[r2SCAN+rVV10] Rb2Ge2S5 (C2/c, #15), at 300 K: a-axis lattice thermal conductivity of a single 100 nm grain = 0.40 W/m·K, intragrain lattice thermal conductivity along b for a grain size of 100 nm = 0.34 W/m·K, κ_L along c in a single 100 nm grain = 0.37 W/m·K
[r2SCAN+rVV10] TlRe3Se4Cl2 (P-1, #2), at 600 K: a-axis lattice thermal conductivity of a single 100 nm grain = 0.43 W/m·K, intragrain lattice thermal conductivity along b for a grain size of 100 nm = 0.24 W/m·K, κ_L along c in a single 100 nm grain = 0.26 W/m·K
[r2SCAN+rVV10] Cs5As2Br12 (R-3m, #166), at 300 K (remark: metallic, and in good metals electrons carry most of the heat; the lattice part leaves out scattering by electrons, so may be too high): a-axis lattice thermal conductivity of a single 100 nm grain = 0.31 W/m·K, intragrain lattice thermal conductivity along b for a grain size of 100 nm = 0.31 W/m·K, κ_L along c in a single 100 nm grain = 0.23 W/m·K
[r²SCAN] CaMgO2 (calcium magnesium dioxide) (Pmmn, #59), at 300 K: a-axis lattice thermal conductivity of a single 100 nm grain = 5.6 W/m·K, intragrain lattice thermal conductivity along b for a grain size of 100 nm = 3.9 W/m·K, κ_L along c in a single 100 nm grain = 3.8 W/m·K
[r2SCAN+U] 6H-perovskite Ba3NiRu2O9, at 600 K: a-axis lattice thermal conductivity of a single 100 nm grain = 1.8 W/m·K, intragrain lattice thermal conductivity along b for a grain size of 100 nm = 1.8 W/m·K, κ_L along c in a single 100 nm grain = 1.7 W/m·K
[r²SCAN] Li2ThP2 (P-3m1, #164), at 300 K: a-axis lattice thermal conductivity of a single 100 nm grain = 5.2 W/m·K, intragrain lattice thermal conductivity along b for a grain size of 100 nm = 5.2 W/m·K, κ_L along c in a single 100 nm grain = 2.0 W/m·K
[r²SCAN] PrBi2O4Cl (P4/mmm, #123), at 300 K: a-axis lattice thermal conductivity of a single 100 nm grain = 5.8 W/m·K, intragrain lattice thermal conductivity along b for a grain size of 100 nm = 5.8 W/m·K, κ_L along c in a single 100 nm grain = 0.80 W/m·K
[r²SCAN] SmZnPO (R-3m), at 600 K: a-axis lattice thermal conductivity of a single 100 nm grain = 3.5 W/m·K, intragrain lattice thermal conductivity along b for a grain size of 100 nm = 3.5 W/m·K, κ_L along c in a single 100 nm grain = 1.7 W/m·K
[r2SCAN+U] 3R-silver iron oxide, at 300 K: a-axis lattice thermal conductivity of a single 100 nm grain = 12 W/m·K, intragrain lattice thermal conductivity along b for a grain size of 100 nm = 12 W/m·K, κ_L along c in a single 100 nm grain = 15 W/m·K
[r2SCAN+rVV10] LaZnAsSe (R-3m, #166), at 300 K: a-axis lattice thermal conductivity of a single 100 nm grain = 2.4 W/m·K, intragrain lattice thermal conductivity along b for a grain size of 100 nm = 2.4 W/m·K, κ_L along c in a single 100 nm grain = 0.43 W/m·K
[r2SCAN+U] Li7UO6 (R3, #146), at 300 K: a-axis lattice thermal conductivity of a single 100 nm grain = 2.6 W/m·K, intragrain lattice thermal conductivity along b for a grain size of 100 nm = 2.6 W/m·K, κ_L along c in a single 100 nm grain = 3.4 W/m·K
[r²SCAN] CdSeO4·H2O (P21/c, #14), at 300 K: a-axis lattice thermal conductivity of a single 100 nm grain = 1.3 W/m·K, intragrain lattice thermal conductivity along b for a grain size of 100 nm = 1.4 W/m·K, κ_L along c in a single 100 nm grain = 0.98 W/m·K
[r²SCAN] Zn4TeSe2S (I-42m, #121), at 600 K: a-axis lattice thermal conductivity of a single 100 nm grain = 3.1 W/m·K, intragrain lattice thermal conductivity along b for a grain size of 100 nm = 3.1 W/m·K, κ_L along c in a single 100 nm grain = 3.0 W/m·K
[r2SCAN+U] GeV2O6 (P-1, #2), at 600 K: a-axis lattice thermal conductivity of a single 100 nm grain = 8.5 W/m·K, intragrain lattice thermal conductivity along b for a grain size of 100 nm = 3.5 W/m·K, κ_L along c in a single 100 nm grain = 4.1 W/m·K
[r²SCAN] La4NS3Cl3 (P63mc, #186), at 300 K: a-axis lattice thermal conductivity of a single 100 nm grain = 0.64 W/m·K, intragrain lattice thermal conductivity along b for a grain size of 100 nm = 0.64 W/m·K, κ_L along c in a single 100 nm grain = 0.92 W/m·K
[r²SCAN] Na2CaP2O7 (P-1), at 300 K: a-axis lattice thermal conductivity of a single 100 nm grain = 1.3 W/m·K, intragrain lattice thermal conductivity along b for a grain size of 100 nm = 1.4 W/m·K, κ_L along c in a single 100 nm grain = 1.2 W/m·K